Calculations on the recoil ejection of H from the surface of HCl-modified Si(100) (5.1 HCl nm⁻² added to the bare p(2×2) buckled-dimer surface) (kick along the outward normal to the H atom, which has 1 H-Si bond to the surface and lies 0.81 Å below the highest atom, 1.18 nm² cell at 0 K, one trajectory after a recoil of 3.906 eV) with r2SCAN molecular dynamics yield a restoring force F acting on the recoiling H atom at 2.05 fs of 2.79 eV/Å, a restoring force F acting on the recoiling H atom at 4.59 fs of 2.75 eV/Å, a restoring force F acting on the recoiling H atom at 8.18 fs of 1.22 eV/Å, a restoring force F acting on the recoiling H atom at 14.9 fs of 0.54 eV/Å, a restoring force F acting on the recoiling H atom at 49.8 fs of -0.08 eV/Å and a restoring force F acting on the recoiling H atom at 73.58 fs of -0.12 eV/Å.